According to PET-MAD-S 1.6 (machine-learned potential), the Ti-W-Mo-Al compound Ti2WMoAl12 [I4/mmm, no. 139] has a ΔE_f of -0.36 eV/atom.

According to DFT (r2SCAN), strontium ruthenium tin oxide (Sr2RuSnO6) [I4/m, no. 87] (remark: doubtful: it includes the strain energy of another functional's geometry) has a ΔE_f of -2.25 eV/atom.